Computed values

Q: What does r²SCAN+rVV10 give for a surface Ir atom (bonded to H and 9 Ir, and to C and B of the adsorbate; 0.1 Å above the adsorbate-free surface's top heavy atom; one of 3 alike) beside intact adsorbed BMe3 on clean Ir(111) (θ = 0.98 nm⁻²) (remark: at best metastable, as a reacted form is lower)?
A: The bond length Ir-H is 1.85 Å, the shortest bond length Ir-Ir is 2.71 Å, the longest bond length Ir-Ir is 2.78 Å, the bond length Ir-C (to the adsorbate) is 2.37 Å and the bond length Ir-B (to the adsorbate) is 2.57 Å.